DFT results

ordered Hf₁.₅Zr₀.₅Zn (space group P4/mmm); r2SCAN meta-GGA; unscreened free-carrier plasma energy ħω_p: 3.46 eV; lowest unscreened intraband plasma energy over electric-field directions: 1.88 eV; lowest plasmon energy: 16.39 eV; absorptance averaged over the solar spectrum in the opaque limit: 43 %; luminous transmittance T_lum for a 10 nm thin film: 22 %; width of the energy range where the principal components of Re ε differ in sign: 0.00 eV
RhTa₂Te₆ (space group C2/m); r²SCAN+rVV10; real permittivity ε′ at 633 nm: 4.4; ε″(633 nm): 11
Ba3GaSn3 (space group C2/m); r2SCAN meta-GGA; computed energy gap: 0.0 eV
PdPt₃Si₂ (space group Pmc2₁); r2SCAN meta-GGA; average Bader volume of Pd: 15.2 Å³; average Bader volume of Pt: 18.4 Å³; average Bader volume of Si: 8.5 Å³
Ni₂PtTa (space group Cmcm); r2SCAN meta-GGA; cell volume per atom: 13 Å³/atom
DyGa₂Ni (space group Cmcm); r2SCAN meta-GGA; unscreened free-carrier plasma energy ħω_p: 4.01 eV; lowest unscreened intraband plasma energy over electric-field directions: 3.17 eV; lowest plasmon energy: 14.50 eV; plasmonic figure of merit −ε′/ε″ at 633 nm: 0.28; absorptance averaged over the solar spectrum in the opaque limit: 44 %; luminous transmittance T_lum for a 10 nm thin film: 27 %
Ca₃LiO₆Os (space group R3̄c); r2SCAN meta-GGA; absolute value of the spin moment μ_S at the Os site (SOC included): 1.27 Bohr magnetons
BNNiPa (space group P4/nmm); r2SCAN meta-GGA; DOS at E_F: 0.32 per eV per atom